formula, case, functional, remark, 1D anharmonic fundamental frequency along this mode [cm-1], anharmonic first-overtone frequency [cm-1], ν_anh(0→1) with D replacing H [cm-1], anharmonic isotopic frequency ratio ν_H/ν_D, relative anharmonic shift from the harmonic wavenumber [%]
α-quartz SiO₂, "pair made of a Si vacancy and H in an interstitial position, charge +1, C1 symmetry, local vibrational mode: the highest of 3 found about its light atoms, mainly a stretch of O-H", DFT-r2SCAN, further local modes may be missing; may depend on the cell's size and k-points, 3649, 7137, 2689, 1.357, -4.1